First-principles data

Within DFT-r2SCAN, the LuFe4P2(221) surface in P4_2/mnm is found to have a surface energy of 1.68 J/m².
the Ti3BO(010) surface in Cmcm was studied in DFT-PBEsol, where its surface energy equals 2.16 J/m².